DFT results

1. TaNb₃N₄O₄ (C2): PBE0 (remark: doubtful: it includes the strain energy of another functional's geometry) energy relative to the composition-weighted average of TaNO and NbNO in their I41md forms -0.019 meV per atom